Computed values

Within r2SCAN+SOC, FrTlInCl<sub>3</sub> in Cmmm (remark: doubtful: the cell and its end members may not have kept one structure) is found to have an energy relative to the composition-weighted average of FrTl<sub>2</sub>Cl<sub>3</sub> and FrIn<sub>2</sub>Cl<sub>3</sub> in their I4/mmm forms of 0.289 meV atom⁻¹.